Simulation summary

We ran DFT-r2SCAN on a Ga atom (bonded to 4 O at 1.81 to 1.88 Å) (the 3rd highest in coupling of 3 such) in a-In–Ga–Zn–O with cation ratio In:Ga:Zn = 1:3:2 (quenched structure 6, no defects) (remark: such values missed their lab check; a learned potential made the glass) and found that its C_Q (e²qQ/h) of ⁷¹Ga is 11.3 MHz and its ηQ is 0.14.